First-principles data

Compound & Space group & Case & Functional & Result \\
\hline
Ta$_{3}$TiVN$_{5}$ & P3m1, trigonal & - & PBEsol+DMFT & largest long-lived d-shell local moment in the paramagnetic state 0.224 Bohr magnetons; instantaneous d-shell moment (maximum over sites) 1.691 Bohr magnetons; m*/m$_{band}$ 1.213 \\
Co$_{6}$ZnGaGe$_{4}$ & P6/mmm, hexagonal & - & PBEsol+DMFT & largest long-lived d-shell local moment in the paramagnetic state 0.334 Bohr magnetons; instantaneous d-shell moment (maximum over sites) 1.384 Bohr magnetons; m*/m$_{band}$ 1.615 \\
TiCoSb & P4/nmm & - & PBEsol+DMFT & largest long-lived d-shell local moment in the paramagnetic state 0.263 Bohr magnetons; instantaneous d-shell moment (maximum over sites) 1.657 Bohr magnetons; m*/m$_{band}$ 1.540 \\
HfNb2N3 & P-6m2 & - & PBEsol+DMFT & largest long-lived d-shell local moment in the paramagnetic state 0.053 Bohr magnetons; instantaneous d-shell moment (maximum over sites) 1.575 Bohr magnetons; m*/m$_{band}$ 1.031 \\
Ti$_{6}$As & P$\bar{3}$1m, trigonal & - & PBEsol+DMFT & largest long-lived d-shell local moment in the paramagnetic state 0.099 Bohr magnetons; instantaneous d-shell moment (maximum over sites) 1.672 Bohr magnetons; m*/m$_{band}$ 1.264 \\
Ni$_{4}$MgIn$_{5}$Sn$_{2}$ & P$\bar{4}$2m, tetragonal & - & PBEsol+DMFT & largest long-lived d-shell local moment in the paramagnetic state 0.043 Bohr magnetons; instantaneous d-shell moment (maximum over sites) 0.935 Bohr magnetons; m*/m$_{band}$ 1.123 \\
Sr2Cr2OSe2F2 & I4/mmm & at 12 GPa & PBEsol+DMFT & largest long-lived d-shell local moment in the paramagnetic state 3.795 Bohr magnetons; instantaneous d-shell moment (maximum over sites) 3.876 Bohr magnetons \\
WC-type RuB & - & - & PBEsol+DMFT & largest long-lived d-shell local moment in the paramagnetic state 0.071 Bohr magnetons; instantaneous d-shell moment (maximum over sites) 1.507 Bohr magnetons; m*/m$_{band}$ 1.123 \\
In2CuGa3O6 & C2/m & -1.5% biaxial strain in the (001) plane & PBEsol+DMFT & largest long-lived d-shell local moment in the paramagnetic state 0.013 Bohr magnetons; instantaneous d-shell moment (maximum over sites) 0.306 Bohr magnetons; m*/m$_{band}$ 1.001 \\
Ru$_{3}$Ge$_{2}$ & P$\bar{3}$m1, trigonal & - & PBEsol+DMFT & largest long-lived d-shell local moment in the paramagnetic state 0.328 Bohr magnetons; instantaneous d-shell moment (maximum over sites) 1.512 Bohr magnetons; m*/m$_{band}$ 1.305 \\
TaNbGe & Fmmm, orthorhombic & uniaxially strained by -2% along [001] & PBEsol+DMFT & largest long-lived d-shell local moment in the paramagnetic state 0.048 Bohr magnetons; instantaneous d-shell moment (maximum over sites) 1.729 Bohr magnetons; m*/m$_{band}$ 1.052 \\
FeNiP & P$\bar{6}$2m, hexagonal & - & PBEsol+DMFT & largest long-lived d-shell local moment in the paramagnetic state 1.163 Bohr magnetons; instantaneous d-shell moment (maximum over sites) 2.028 Bohr magnetons; m*/m$_{band}$ 2.755 \\
NiPS & P3m1, trigonal & - & PBEsol+DMFT & largest long-lived d-shell local moment in the paramagnetic state 0.008 Bohr magnetons; instantaneous d-shell moment (maximum over sites) 1.042 Bohr magnetons; m*/m$_{band}$ 1.067 \\
Ba$_{2}$CoIn & R3m, rhombohedral & - & PBEsol+DMFT & largest long-lived d-shell local moment in the paramagnetic state 0.623 Bohr magnetons; instantaneous d-shell moment (maximum over sites) 1.505 Bohr magnetons; m*/m$_{band}$ 1.473 \\
ZrTiS$_{6}$ & Pm, monoclinic & - & PBEsol+DMFT & largest long-lived d-shell local moment in the paramagnetic state 0.000 Bohr magnetons; instantaneous d-shell moment (maximum over sites) 1.478 Bohr magnetons \\
MnOsAl & P4/nmm, tetragonal & uniaxially strained by +1% along [100] & PBEsol+DMFT & largest long-lived d-shell local moment in the paramagnetic state 0.536 Bohr magnetons; instantaneous d-shell moment (maximum over sites) 2.045 Bohr magnetons; m*/m$_{band}$ 1.376 \\
CuBC$_{4}$N$_{4}$ & P$\bar{4}$3m, cubic & -0.8% isotropic strain within the (001) plane & PBEsol+DMFT & largest long-lived d-shell local moment in the paramagnetic state 0.000 Bohr magnetons; instantaneous d-shell moment (maximum over sites) 0.349 Bohr magnetons \\
NaLi$_{2}$MoF$_{6}$ & R$\bar{3}$, rhombohedral & uniaxially strained by +1.5% along [0001] & PBEsol+DMFT & largest long-lived d-shell local moment in the paramagnetic state 2.879 Bohr magnetons; instantaneous d-shell moment (maximum over sites) 2.970 Bohr magnetons \\
B2 RuSi & - & uniaxially strained by -3.6% along [111] & PBEsol+DMFT & largest long-lived d-shell local moment in the paramagnetic state 0.017 Bohr magnetons; instantaneous d-shell moment (maximum over sites) 1.394 Bohr magnetons; m*/m$_{band}$ 1.060 \\
Ta$_{2}$Fe & P$\bar{3}$m1, trigonal & at 2.5 GPa & PBEsol+DMFT & largest long-lived d-shell local moment in the paramagnetic state 0.413 Bohr magnetons; instantaneous d-shell moment (maximum over sites) 1.780 Bohr magnetons; m*/m$_{band}$ 1.348 \\
CaRh$_{2}$GeP & I4mm, tetragonal & - & PBEsol+DMFT & largest long-lived d-shell local moment in the paramagnetic state 0.062 Bohr magnetons; instantaneous d-shell moment (maximum over sites) 1.166 Bohr magnetons; m*/m$_{band}$ 1.075 \\
Ti$_{3}$N & P6$_{3}$22, hexagonal & - & PBEsol+DMFT & largest long-lived d-shell local moment in the paramagnetic state 0.090 Bohr magnetons; instantaneous d-shell moment (maximum over sites) 1.597 Bohr magnetons; m*/m$_{band}$ 1.224 \\
MoSi2-type Ti$_{2}$Pd & I4/mmm, tetragonal & - & PBEsol+DMFT & largest long-lived d-shell local moment in the paramagnetic state 0.074 Bohr magnetons; instantaneous d-shell moment (maximum over sites) 1.661 Bohr magnetons; m*/m$_{band}$ 1.167 \\
Mo3RhPt2 & P4/mmm & - & PBEsol+DMFT & largest long-lived d-shell local moment in the paramagnetic state 0.126 Bohr magnetons; instantaneous d-shell moment (maximum over sites) 1.768 Bohr magnetons; m*/m$_{band}$ 1.115 \\
L12 MnPt$_{3}$ & - & -1% isotropic strain within the (111) plane & PBEsol+DMFT & largest long-lived d-shell local moment in the paramagnetic state 3.929 Bohr magnetons; instantaneous d-shell moment (maximum over sites) 4.040 Bohr magnetons \\
RuSi$_{4}$P$_{4}$ & P1, triclinic & - & PBEsol+DMFT & largest long-lived d-shell local moment in the paramagnetic state 0.000 Bohr magnetons; instantaneous d-shell moment (maximum over sites) 1.350 Bohr magnetons \\
TaNbAsP & Imm2 & - & PBEsol+DMFT & largest long-lived d-shell local moment in the paramagnetic state 0.000 Bohr magnetons; instantaneous d-shell moment (maximum over sites) 1.719 Bohr magnetons; m*/m$_{band}$ 1.044 \\
K$_{2}$NiF$_{2}$Br$_{2}$ & C2/m, monoclinic & - & PBEsol+DMFT & largest long-lived d-shell local moment in the paramagnetic state 1.907 Bohr magnetons; instantaneous d-shell moment (maximum over sites) 1.931 Bohr magnetons \\
TiW2CN2 & Cm & - & PBEsol+DMFT & largest long-lived d-shell local moment in the paramagnetic state 0.000 Bohr magnetons; instantaneous d-shell moment (maximum over sites) 1.451 Bohr magnetons; m*/m$_{band}$ 1.051 \\
CrFeCoSi & F-43m & - & PBEsol+DMFT & largest long-lived d-shell local moment in the paramagnetic state 2.094 Bohr magnetons; instantaneous d-shell moment (maximum over sites) 2.452 Bohr magnetons \\
NiIr$_{2}$ & P$\bar{3}$m1, trigonal & - & PBEsol+DMFT & largest long-lived d-shell local moment in the paramagnetic state 0.157 Bohr magnetons; instantaneous d-shell moment (maximum over sites) 1.048 Bohr magnetons; m*/m$_{band}$ 1.274 \\
ZrVSb & I4/mmm & - & PBEsol+DMFT & largest long-lived d-shell local moment in the paramagnetic state 0.286 Bohr magnetons; instantaneous d-shell moment (maximum over sites) 1.888 Bohr magnetons; m*/m$_{band}$ 1.228 \\